Calculated properties

am-InGaZnO<sub>4</sub>, O atom (bonded to 1 Ga and 2 Zn at 1.82 to 1.97 Å), sample 2, generated by quenching, no defect introduced | r2SCAN with semicore states (remark: such values missed their lab check; a learned potential made the glass) | C_Q(¹⁷O): 4.02 MHz
amorphous In-Ga-Zn oxide (In:Ga:Zn = 1:3:6), O atom (bonded to 4 Zn; 3.02 Å from the defect) at an O vacancy holding one H (charge -1; as H on metal; the missing O was bonded to 1 In, 1 Ga and 2 Zn; nearest metals Ga at 1.9 Å, Zn at 2.0 Å, Zn at 2.3 Å, In at 2.9 Å and Zn at 3.5 Å) | LAK on r2SCAN geometries (remark: such values missed their lab check; a learned potential made the glass; it may ionize in a larger cell; metals trap two of the electrons, and in HSE06 such forms are almost never as stable as charge +1) | C_Q(¹⁷O): 1.48 MHz
non-crystalline Ga-Zn oxide of metal composition Ga:Zn = 5:1, O atom (bonded to 3 Ga; 2.56 Å from the defect) at an O vacancy holding two H (charge 0; as two H on metals; the missing O was bonded to 2 Ga and 2 Zn; nearest metals Zn at 1.8 Å, Ga at 2.0 Å, Ga at 2.1 Å, Zn at 2.3 Å and Ga at 3.3 Å) | DFT-r2SCAN (remark: such values missed their lab check; a learned potential made the glass) | C_Q(¹⁷O): 6.00 MHz | η<sub>Q</sub>: 0.13
amorphous InGaZnO_x (In/Ga/Zn molar ratio 4/1/1), O atom (bonded to 3 In; 2.20 Å from the defect) at an O vacancy holding one H (charge +1; as H on metal; the missing O was bonded to 4 In; nearest metals In at 2.0 Å, In at 2.1 Å, In at 2.2 Å, In at 2.8 Å and In at 3.7 Å) | LAK on r2SCAN geometries (remark: such values missed their lab check; a learned potential made the glass) | C_Q(¹⁷O): 5.00 MHz
amorphous InGaZnO_x (In/Ga/Zn molar ratio 2/1/3), O atom (bonded to 1 Ga and 2 Zn; 2.79 Å from the defect) at an O vacancy holding two H (charge +2; as one H on metal and a hydroxyl; the missing O was bonded to 1 In and 3 Zn; nearest metals Zn at 1.7 Å, Zn at 2.2 Å, Zn at 2.2 Å, In at 2.5 Å and Zn at 3.0 Å) | HSE06 on r2SCAN geometries (remark: such values missed their lab check; a learned potential made the glass) | C_Q(¹⁷O): -3.84 MHz
non-crystalline In-Zn oxide of metal composition In:Zn = 1:1, O atom (bonded to 3 In at 2.02 to 2.16 Å), sample 1, generated by quenching, no defect introduced | DFT-r2SCAN (remark: such values missed their lab check; a learned potential made the glass) | C_Q(¹⁷O): 5.30 MHz | η<sub>Q</sub>: 0.63
non-crystalline In-Zn oxide of metal composition In:Zn = 1:3, O atom (bonded to 1 In and 3 Zn; 2.65 Å from the defect) at an O vacancy (charge 0; the missing O was bonded to 2 In and 2 Zn; nearest metals In at 1.4 Å, Zn at 2.1 Å, In at 2.7 Å, Zn at 3.2 Å and Zn at 3.3 Å) | LAK on r2SCAN geometries (remark: such values missed their lab check; a learned potential made the glass; includes a lasting rearrangement of the glass) | C_Q(¹⁷O): 1.39 MHz
non-crystalline In-Ga oxide of metal composition In:Ga = 3:1, O atom (bonded to 2 In and 2 Ga at 1.91 to 2.37 Å), sample 3, generated by quenching, no defect introduced | r2SCAN with semicore states (remark: such values missed their lab check; a learned potential made the glass) | C_Q(¹⁷O): 3.28 MHz
amorphous InGaZnO_x (In/Ga/Zn molar ratio 3/1/2), O atom (bonded to 1 In and 3 Zn; 3.05 Å from the defect) at interstitial H (charge -1; as a hydroxyl; nearest metals Zn at 2.2 Å, In at 2.4 Å, In at 2.6 Å, In at 2.7 Å and Ga at 3.0 Å) | DFT-r2SCAN (remark: such values missed their lab check; a learned potential made the glass; metals trap two of the electrons, and in HSE06 such forms are almost never as stable as charge +1) | C_Q(¹⁷O): -1.65 MHz | η<sub>Q</sub>: 0.48
amorphous InGaZnO_x (In/Ga/Zn molar ratio 2/1/2), O atom (of a hydroxyl; neighbours Zn at 1.93 Å (which has 4 O), Zn at 2.07 Å (4 O), In at 2.43 Å (5 O); H at 0.979 Å; 0.98 Å from the defect) at interstitial H (charge +1; as a hydroxyl; nearest metals Zn at 2.4 Å, Zn at 2.5 Å, In at 2.8 Å, Ga at 3.0 Å and In at 3.1 Å) | HSE06 on r2SCAN geometries (remark: such values missed their lab check; a learned potential made the glass; the sign means little, as η is near 1) | C_Q(¹⁷O): -5.25 MHz | η<sub>Q</sub>: 0.91
amorphous In-Ga-Zn oxide (In:Ga:Zn = 5:1:6), O atom (bonded to 2 In and 2 Zn; 3.06 Å from the defect) at an O vacancy holding one H (charge +1; as H on metal; the missing O was bonded to 2 In and 2 Zn; nearest metals Zn at 2.0 Å, In at 2.3 Å, Zn at 2.4 Å, In at 2.5 Å and Zn at 2.9 Å) | DFT-r2SCAN (remark: such values missed their lab check; a learned potential made the glass) | C_Q(¹⁷O): -3.22 MHz | η<sub>Q</sub>: 0.46
amorphous InGaZnO_x (In/Ga/Zn molar ratio 2/2/1), O atom (bonded to 1 In, 1 Ga and 1 Zn; 2.78 Å from the defect) at interstitial H (charge -1; as H on metal; nearest metals Ga at 1.6 Å, Ga at 2.4 Å, Zn at 2.5 Å, Zn at 3.0 Å and In at 3.5 Å) | HSE06 on r2SCAN geometries (remark: such values missed their lab check; a learned potential made the glass; usually not the lowest form at this charge; includes a lasting rearrangement of the glass) | C_Q(¹⁷O): 4.09 MHz